DFT-r2SCAN gives HfTi2C2 [C2/m] an E_form of -0.88 eV/atom. r2SCAN+D4 predicts that C5H2NCl5 [P1] has an E_form of -0.09 eV/atom.